## cubic Hf2MnRu (space group Fm-3m), at the lattice parameters of Ta2MnRu
r²SCAN results
lowest optical phonon at the zone centre (negative if imaginary): 181.9 cm⁻¹

## InGeCrF6 (space group P3)
rVV10 results
lowest optical phonon at the zone centre (negative if imaginary): 53.47 cm⁻¹